First-principles data

Within HISS, the (111) face of cubic Y6Al2O in #225 (5.5 Å thick layer) is found to have an electronic density of states near the Fermi level (within about 0.2 eV) of 0.977 states/eV per atom. Within r²SCAN, the (100) face of tetragonal ScAl2Si in #119 (9.7 Å thick layer) is found to have an electronic density of states near the Fermi level (within about 0.2 eV) of 0.450 states/eV per atom. Within PBEsol, the (001) surface of SrMg2Ag in Cmcm (16.9 Å film) is found to have an electronic density of states near the Fermi level (within about 0.2 eV) of 0.547 states/eV per atom. tetragonal Ta2MoSi2 in #127 was studied in PBEsol, where its electronic density of states near the Fermi level (within about 0.2 eV) equals 0.582 states/eV per atom, its Voigt–Reuss–Hill shear modulus equals 128.8 GPa, its aggregate Young's modulus Y (VRH) equals 325.7 GPa, its C11 equals 405.4 GPa, its C12 equals 150.4 GPa and its C13 equals 166.5 GPa. The (11-20) face of ζ-Ti4N3 (4.5 Å thick layer) was studied in optPBE-vdW, where its electronic density of states near the Fermi level (within about 0.2 eV) equals 0.692 states/eV per atom. tetragonal Sc3AgIn2 in #123 was studied in rMS-RPBEl, where its electronic density of states near the Fermi level (within about 0.2 eV) equals 0.726 states/eV per atom. Within r²SCAN, the (100) face of tetragonal Pd7CuAs2 in #139 (5.9 Å thick layer) is found to have an electronic density of states near the Fermi level (within about 0.2 eV) of 0.389 states/eV per atom. Within r²SCAN+D3(BJ), the (100) face of monoclinic SrCa2Cu9 in #12 (4.2 Å thick layer) (remark: doubtful: the k-mesh, or the interpolation on it, may be too coarse) is found to have an electronic density of states near the Fermi level (within about 0.2 eV) of 0.327 states/eV per atom. The (110) face of tetragonal Y2ZrAs3 in #139 (8.4 Å thick layer) was studied in r²SCAN, where its electronic density of states near the Fermi level (within about 0.2 eV) equals 0.270 states/eV per atom. Within HSEsol, the (11-20) face of rhombohedral Au2In2SnBi in #160 (6.9 Å thick layer) (remark: doubtful) is found to have an electronic density of states near the Fermi level (within about 0.2 eV) of 0.417 states/eV per atom. Within LDA, the (010) face of orthorhombic TiRu3P2 in #26 (20.4 Å thick layer) (remark: doubtful: the average over energy may be far from the value at the Fermi level itself, and can even change the other way) is found to have an electronic density of states near the Fermi level (within about 0.2 eV) of 0.451 states/eV per atom. Within HSE06, a (100) film of La5Ir2Zn5 (ca. 12 Å thick, in the ordered crystal's own setting, outermost La sites occupied by Sc) is found to have an electronic density of states near the Fermi level (within about 0.2 eV) of 0.671 states/eV per atom. A (101) film of Sc3PdGa2 (approx. thickness: 9 Å, orientation: {310} (parent cubic basis), substitution: Al for outermost Ga) was studied in r²SCAN, where its electronic density of states near the Fermi level (within about 0.2 eV) equals 0.747 states/eV per atom. Within HSE06, tetragonal Sc2MoGa5 in #107 is found to have an electronic density of states near the Fermi level (within about 0.2 eV) of 0.349 states/eV per atom. Within rVV10, a sheet of tetragonal Hf2SiAsTe2 in #115 (2 ML) is found to have an electronic density of states near the Fermi level (within about 0.2 eV) of 0.231 states/eV per atom. Within BEEF-vdW, a (100) film of YFe4Ge2 (about 7 Å thick) is found to have an electronic density of states near the Fermi level (within about 0.2 eV) of 0.921 states/eV per atom, a near-EF spin polarization of -17.53 % and a maximum atom-resolved spin moment of 2.059 μ_B.